Q: What does PBEsol give for PdNi (R-3m)?
A: The total magnetic moment per atom is 0.53 μB per atom.

Task: estimate the PBEsol result for CoAg (P-6m2).
Answer: total magnetic moment per atom 0.86 μB per atom

Task: estimate the WC result for LiCrS2 (P-3m1) (remark: not the ground state).
Answer: total magnetic moment per atom 0.75 μB per atom

Q: What does PBE give for Hf3Mo2CrN6 (P3m1) (remark: not the ground state)?
A: The total magnetic moment per atom is 0.17 μB per atom.

Q: What does PBEsol give for Fe6Ga2C (P4/mmm) ((100) in-plane biaxial strain of -3.6%)?
A: The total magnetic moment per atom is 1.09 μB per atom.

Q: What does PBEsol give for HfWFe2 (P4/mmm)?
A: The total magnetic moment per atom is 0.47 μB per atom.

Q: What does PBEsol give for MgCo3O4 (P3m1)?
A: The total magnetic moment per atom is 1.07 μB per atom.

Task: estimate the revPBE result for Cr2PtSe2Te4 (P3m1) ((0001) in-plane biaxial strain of +3%).
Answer: total magnetic moment per atom 0.59 μB per atom

Task: estimate the PBE result for PtCoNi2B2 (Fmm2).
Answer: total magnetic moment per atom 0.15 μB per atom

Q: What does r2SCAN give for TaVSe2Te2 (P-6m2) (in the TaNbSe2Te2 lattice)?
A: The total magnetic moment per atom is 0.18 μB per atom.

Q: What does PBEsol give for MnMo3P4 (P-6m2) (at 5 GPa)?
A: The total magnetic moment per atom is 0.00 μB per atom.

Q: What does PBEsol give for TiV2NbO8 (Cmmm) (-1.5% uniaxial strain along [100])?
A: The total magnetic moment per atom is 0.25 μB per atom.

Q: What does PBE+U give for NaCo3F7 (C2/c)?
A: The total magnetic moment per atom is 0.82 μB per atom.

Q: What does PBEsol give for PtNi2 (P2/m) (+1.5% biaxial strain in the (001) plane, other dimensions held)?
A: The total magnetic moment per atom is 0.55 μB per atom.

Task: estimate the PBEsol result for Li2MnTa3O8 (R3m).
Answer: total magnetic moment per atom 0.31 μB per atom

Task: estimate the PBE+U result for Eu5Bi2P2 (Cmce).
Answer: total magnetic moment per atom 3.88 μB per atom

Q: What does rev-vdW-DF2 give for CrSe2 (P-3m1) ((0001) in-plane biaxial strain of -1.5%)?
A: The total magnetic moment per atom is 0.72 μB per atom.

Q: What does LDA give for Ti4CrC5 (R-3m) ((0001) in-plane biaxial strain of -1.5%)?
A: The total magnetic moment per atom is 0.01 μB per atom.

Q: What does r2SCAN give for MnNbC2 (Amm2)?
A: The total magnetic moment per atom is 0.64 μB per atom.

Task: estimate the PBE result for FeAg (R-3m).
Answer: total magnetic moment per atom 1.42 μB per atom

Task: estimate the rev-vdW-DF2 result for Cr4SeTe3 (P4mm) (remark: not the ground state).
Answer: total magnetic moment per atom 0.16 μB per atom

Task: estimate the PBEsol result for an atomically thin sheet of Cr2Te2P (remark: not the ground state).
Answer: total magnetic moment per atom 0.70 μB per atom

Task: estimate the HSEsol result for MoVS4 (P-6m2) (under 2 GPa pressure).
Answer: total magnetic moment per atom 0.17 μB per atom

Q: What does PBEsol give for FeB-type MnB (Pnma) (+1.5% biaxial strain in the (001) plane)?
A: The total magnetic moment per atom is 0.90 μB per atom.
When unstrained MnB (Pnma) is measured, the saturation moment per atom is 0.96 μB.

Q: What does PBEsol give for β-FeB (Pnma) (+0.8% biaxial strain in the (001) plane)?
A: The total magnetic moment per atom is 0.57 μB per atom.
Measurements on unstrained FeB (FeB type, Pnma) find a saturation moment per atom of 0.56 μB (bulk magnetic measurements).

Task: estimate the PBE result for HfFeGe2 (Immm).
Answer: total magnetic moment per atom 0.27 μB per atom

Task: estimate the r2SCAN result for MnCoNi2 (Pmmm) (-2.4% biaxial strain in (001), no Poisson relaxation) (remark: not the ground state).
Answer: total magnetic moment per atom 1.66 μB per atom

Task: estimate the LDA result for PtNi3 (P2/m).
Answer: total magnetic moment per atom 0.49 μB per atom
In the lab, Ni0.75Pt0.25 (alloy) shows a saturation moment per atom of 0.44 μB.

Task: estimate the r2SCAN result for MnCoSn4 (I422) (remark: not the ground state).
Answer: total magnetic moment per atom 0.70 μB per atom

Task: estimate the PBE+U result for GdCu10P4 (C2/m).
Answer: total magnetic moment per atom 0.48 μB per atom

Task: estimate the PBE+U result for Rb2GdAgCl6 (Fm-3m).
Answer: total magnetic moment per atom 0.70 μB per atom

Task: estimate the r2SCAN result for Ba2FeNbO6 (Amm2).
Answer: total magnetic moment per atom 0.47 μB per atom